We ran PBEsol + a Boltzmann size-effect model on OsSi [Pm-3m, #221] (grain-boundary-free, perfectly rough surfaces (p = 0), orientationally averaged) (remark: not checked against measurements; its bulk resistivity comes from a calculation that missed its lab check) and found that its 295 K resistivity of a square nanowire, 5 nm × 5 nm cross-section is 36.3 uOhm cm, its 295 K resistivity of a square nanowire, 10 nm × 10 nm cross-section is 20.6 uOhm cm, its 295 K resistivity of a square nanowire, 20 nm × 20 nm cross-section is 12.5 uOhm cm and its 295 K resistivity of a square nanowire, 50 nm × 50 nm cross-section is 7.52 uOhm cm.